compound & space group & case & functional & remark & result & measured \\
\hline
Cd1 Ga2 Se4 & P-42m & - & r²SCAN & - & lattice parameter a 5.508 Å; length of lattice vector c 6.011 Å; crystallographic density Dx 5.169 g cm⁻³; mean nearest-neighbor separation 2.464 Å & Cd1 Ga2 Se4 (defect chalcopyrite, I-4): density = 5.32 g/cm³ \\
Ag2 Cu1 Pt3 & P-3m1 & - & r²SCAN & - & ρλ along the c-axis 15.57 10⁻¹⁶ Ω m² & - \\
Ba1 Ge6 Pt2 Sr1 & Amm2 & -0.5% uniaxial strain along [001] & PET-MAD-S 1.6 (machine-learned potential) & without LO-TO splitting & ω_max(Γ) 217 cm-1 & - \\
As1 Mg1 Tl1 & P4/nmm & - & DFT-LDA & - & atomic volume 23.3 A^3/atom & - \\
Er2 O2 S1 & P-3m1 & - & HISS & - & magnetic moment 1.20 μB per atom & - \\
Al1 Zn3 & Pm-3m & on the lattice of AlPd3 & r²SCAN & - & mean nearest-neighbor separation 2.738 Å; mean distance d_avg of the 12 nearest atoms from the Zn site 2.738 Å & - \\
Sr2Li2HfSe5 & C2/m & -1% biaxial strain in the (001) plane & PET-OMAD-S (machine-learned potential) & - & strain energy 1.374 meV/atom; direction-averaged in-plane stress σip (positive for tension) -0.953 GPa & - \\
Ag1 In1 S1 Se1 & Pm & - & PET-OMat-S (machine-learned potential) & - & atomic volume 27.4 A^3/atom & - \\